* dimerized Si(100)-(2×1), θ(H) = 1 ML, one H on every dimer atom, reaction Si-H* + Si(nPr)Cl3 → Si-Si(nPr)Cl2* + HCl (ligand exchange on a hydrogen-ended surface), 1.18 nm² cell: ωB97M-V//r²SCAN+rVV10 with a CCSD(T) cluster correction (remark: not checked against measurements) transition-state energy relative to the adsorbed state 2.03 eV, ΔETS with reactants at infinite separation as reference 1.57 eV, reverse activation energy from the adsorbed products 1.42 eV, overall energy barrier including desorption (largest rise from any state to a later one) 2.03 eV
* GaN(0001) with 75% of the surface Ga atoms terminated by OH and 25% by H₂O, etch step *Ga + *OH + HCl(g) → *Ga-Cl + H2O(g) (HCl turning OH into H2O), 1.05 nm² cell: RPBE//r²SCAN+rVV10 (remark: not checked against measurements; a higher saddle may lie on the way; other bonds change too; the polar slab has an unscreened field; the saddle covers only a later part of the step; the saddle may be that of another motion; the surface is metastable, as it has a lower form) reaction barrier with respect to the path's starting point 0.25 eV, saddle-point energy relative to the separated reactants 0.16 eV
* clean molybdenum (110) surface, reaction Mo(NMe2)4 → Mo(NMe2)3* + NMe2* (Mo(NMe2)4 = tetrakis(dimethylamido)molybdenum), 1.12 nm² cell: optB88-vdW//r²SCAN+rVV10 (remark: r2SCAN+rVV10 missed its lab check on barriers; a higher saddle may lie on the way; other bonds change too; the adsorbed molecule has a nearly broken bond) ΔE‡ (from the adsorbed state) 0.03 eV
* amorphous HfO₂ film surface with an areal OH density of 6.7/nm², reaction OH* + EtOH → OEt* + H2O (EtOH = ethanol), 1.19 nm² cell: ωB97M-V//r²SCAN+rVV10 (remark: r2SCAN+rVV10 missed its lab check on barriers; one patch of a glass that a learned potential made) ΔE‡ (from the adsorbed state) 0.67 eV, ΔE‡ relative to the separated reactants -0.53 eV
* 2×1-reconstructed clean Ge(001), reaction BH3(g) → BH2* + H* (dissociative adsorption) at neighbouring atoms of two dimers in one row (bare Ge and bare Ge), 2.56 nm² cell: rev-vdW-DF2//r²SCAN+rVV10 (remark: r2SCAN+rVV10 missed its lab check on barriers) transition-state energy relative to the adsorbed state 0.64 eV, ΔETS with reactants at infinite separation as reference -0.54 eV, barrier for the reverse reaction 0.42 eV
* clean (0001)-oriented β-Si₃N₄ surface, etch step SOCl2(g) → Cl (on 1 Si) + SOCl (on 1 N and 1 Si) (SOCl2 breaking its S-Cl bond), 1.50 nm² cell: r²SCAN+rVV10 (remark: not checked against measurements; no saddle was found; the surface is metastable, as it has a lower form) activation barrier with respect to the path's initial configuration 0.00 eV
* otherwise uncovered silicon (001) surface with 2×1 periodicity, reaction H* + Cl* → HCl(g) (recombinative desorption) at the two atoms of one dimer (Si-H and Ge-Cl), 2.36 nm² cell: RPBE//r²SCAN+rVV10 (remark: r2SCAN+rVV10 missed its lab check on barriers; no saddle was found) activation energy barrier (Ea) 1.68 eV
* clean GaAs(001)-β2(2×4), reaction PH3(g) → PH2* + H* (dissociative adsorption; PH2 goes to the Ga atom and H to the As atom) at a threefold atom at the trench's edge and the dimer atom that it bears (bare Ga and bare As), 2.55 nm² cell: r²SCAN+rVV10 (remark: this method missed its lab check on barriers) transition-state energy relative to the adsorbed state 1.21 eV, ΔETS with reactants at infinite separation as reference 0.38 eV, barrier for the reverse reaction 1.15 eV